Calculated properties

With DFT (PBEsol), we obtain for HfSiS (P4/nmm) a bulk modulus of 149 GPa.
Calculations on CuAlBr4 (I-4) with HSE06 hybrid DFT yield a bulk modulus of 7 GPa.